At the HSE06 on r²SCAN geometries level, an O atom (bonded to 3 Ga; to 2 Ga without the defect; 3.78 Å from the defect) at an O vacancy (charge +2; the missing O was bonded to 3 Ga; nearest metals Ga at 2.3 Å, Ga at 2.3 Å, Ga at 2.5 Å, Ga at 3.1 Å and Ga at 3.1 Å) in amorphous Ga2O3 (remark: such values missed their lab check; a learned potential made the glass) shows a ¹⁷O NMR quadrupolar coupling parameter C_Q of 5.25 MHz. According to HSE06 on r²SCAN+rVV10 geometries, orthorhombic antipolar HfO2 (space group No. 61, Pbca) containing tin on 6.25% of its cation sites (clamped to the polar phase's (001) plane at -2% biaxial strain, in its own lowest orientation, one quasi-random Hf30Sn2O64 cell) (remark: not checked against measurements) has a highest occupied electronic level measured from that of the polar Pca2_1 film, with energies lined up at the anions of -0.15 eV and a conduction-band-minimum shift from the polar Pca21 film's value, anion-aligned of -0.24 eV. According to r2SCAN, C on O's site with added H near the interface of amorphous Al2O3 on amorphous InGaZnO4 (0.1 Å into the amorphous InGaZnO4 from interface 2) (remark: one site in one model; one charge is only metastable; the glass itself may hold the carrier; the passivant doesn't stay bonded at the defect; its depth differs with its charge; the same calculation in HSE06 missed its lab check) has an E_t − E_v (+1/0), a-InGaZnO4 of 1.84 eV. At the optB86b-vdW on r²SCAN geometries level, lanthanum diffusion via vacancies in Mo (No. 229) (on Mo's site, paired with a vacancy of Mo) (remark: the same calculation in r2SCAN missed its lab check on differences between solutes) shows an E_a for diffusion, equilibrium c_v of 3.75 eV and an activation energy for diffusion with a frozen-in vacancy concentration of 0.85 eV. At the r²SCAN on HSE06 geometries level, N on O's site next to N on O's site in monoclinic ZrO2 (P21/c) (charge +2, spin 1, on the O site with 3 Zr at a mean 2.09 Å and the O site with 3 Zr at a mean 2.09 Å, about C1 symmetry, nucleus: Zr with 6 O at 2.08 to 2.26 Å and 1 N at 2.29 Å, 3.04 Å from the atom with the most spin) (remark: the ground state is unsure; the isotropic part lacks core polarization; in a test radical the isotropic part was over 25% off the all-electron value) shows a Zr-91 spin-dipolar hyperfine constant A_dip (A∥ = A_iso + 2A_dip) of -3.13 MHz. At the CCSD(T)//ωB97X-D3(BJ) level, the gas-phase dissociative electron attachment e⁻ + SbMe2(NEtMe) → SbMe2 + NEtMe⁻ (remark: not checked against measurements) shows a thermochemical threshold at 0 K of 1.66 eV. According to ωB97X-D3(BJ), the gas-phase protolysis Ni(CH2CHCH2)Cp + CH3C(O)OH → Ni(CH3C(O)O)Cp + CH3CHCH2 has a Ni-O distance (new bond, first product) of 2.04 Å, a MBO of the newly formed Ni–O bond in product 1 of 0.99, a Hirshfeld atomic charge of nickel in product 1 of 0.32 e, an interatomic distance R(H-C) of the newly created bond in the second product of 1.10 Å and a Mayer bond order between the newly bonded H and C atoms in the second product of 0.96. According to ωB97X-D3(BJ), the reactant complex of the gas-phase abstraction Rh(Me-amd)(CO)2 + F → Rh(CH3NC(CH2)NCH3)(CO)2 + HF (doublet; Me-amd: N,N'-dimethylacetamidinate) has an entropy change from the isolated reactants at 298 K and 1 bar of -131.6 J/(mol K), a length of the additional Rh-F bond between the two reactants of 2.10 Å, a Rh–F Mayer BO (additional inter-reactant bond) of 0.68, a Hirshfeld charge of the first reactant fragment of 0.43 e and a net unpaired spin population on the atoms from the first reactant of 0.81. At the HSE06 level, interstitial Au in 4H-SiC (P63mc) (4H polytype, charge +2, spin 1/2, about Cs symmetry, nucleus: Si with 4 C at 1.84 to 1.89 Å, 1.84 Å from the atom with the most spin, mean of 2 alike) (remark: the isotropic part lacks core polarization) shows a Fermi-contact hyperfine coupling a for silicon-29 of 23.6 MHz and an anisotropic ²⁹Si hyperfine constant b (A∥ = a + 2b) of 0.26 MHz. According to one-shot HSE06 on r²SCAN+rVV10 orbitals and geometries, a free-standing Hf0.5Zr0.5O2 slab (parent phase: non-polar orthorhombic Pbcn, orientation: (111), cation layers: 5) (indexed on a 4.9 × 5.7 × 5.2 Å cell, Hf and Zr in alternate planes, with 2 × (O replaced by NH) on each face per 48 Å² cell) (remark: not checked against measurements; the bare film is only metastable; it may have no barrier to the lower form; only metastable) has an E(products) − E(reactants) per O replaced by NH when the bare slab reacts with NH3 and liberates H2O of 1.177 eV. At the r²SCAN on r²SCAN+rVV10 geometries level, a surface F atom (bonded to 3 Hf; 3.6 Å below the adsorbate-free surface's top heavy atom; one of 2 alike) beside intact adsorbed InMe3 on monoclinic HfO2 (-111) surface after fluorination (18.3 × 10¹⁴ F atoms/cm²) (coverage 0.76 per nm²) (remark: the surface is metastable, as it has a lower form; partly dissociated, with a bond stretched by over 18%; at best metastable, as a reacted form is lower; a bond of the surface opens) shows a Bader charge on F in the ground state of -0.78 e, a net Bader charge of the core-ionized fluorine atom, core-hole charge included of -0.06 e and a CLS_max − CLS_min for F 1s over like atoms (initial state) of 0.19 eV. At the LDA level, polar orthorhombic (Pca21) ZrO2 with La on 3.12% of the cation sites and H on 1.56% of the anion sites (stress-free, one quasi-random Zr31LaO63H cell, uniform polarization reversal through the tetragonal structure) (remark: not checked against measurements) shows a barrier height for polarization switching of 40.4 meV per formula unit, a ΔE(reversed − initial), same dopant site occupancy of 12.1 meV per formula unit and a P_s = ΔP/2 along the c axis of 53.4 μC/cm². According to optB88-vdW//rev-vdW-DF2, the surface reaction IrCl(CO)3(ads) → Ir(CO)3(ads) + Cl(ads) on Al/Ir-terminated IrAl(110) initially covered with CH3 at 5.9 per nm² (1.02 nm² cell) (remark: the same calculation in rev-vdW-DF2 missed its lab check on clean surfaces' barriers; the saddle has no imaginary mode on a rigid slab) has a transition-state energy relative to the adsorbed reactant of 0.32 eV and a saddle-point energy with respect to the gaseous reactant of -2.17 eV. According to ωB97X-D3(BJ), the reactant complex of the gas-phase reaction Mo(cyclo[CH2CHCHCHCHCHCH])(CO)2 + Si(NH2)(OSiH3)3 → MoH(NHSi(OSiH3)3)(cyclo[CH2CHCHCHCHCHCH])(CO)2 (singlet; second reactant: a molecular model of an amino group on oxide; surface modeled: silicon oxynitride) has an entropy change from the isolated reactants at 298 K and 1 bar of -216.9 J/(mol K) and a Hirshfeld charge of the first reactant fragment of -0.10 e. According to ωB97M-V//r²SCAN+rVV10, the reaction Sn(OH)* + 3 F* → Sn vacancy + SnF3(OH)(g) at a top Sn atom (originally bonded to 6 F) on (001) SnF4 (1.65 nm² cell) (remark: not checked against measurements) has an energy required for desorption of the etch product of 4.49 eV. At the r2SCAN level, P_In point defect close to the Al2O3/InP(001) interface, In-terminated on the InP side (0.4 Å into the InP from interface 1, the upper cation-terminated (001) face of InP against Al2O3, at a site bonded to 3 O + 2 P) (remark: one site in one model; includes a wider rearrangement of the stack; a charge may be bound only by the small cell; the same calculation in HSE06 missed its lab check) shows a trap energy E_T − E_V for the +2/0 transition, with respect to the InP valence band of 0.64 eV.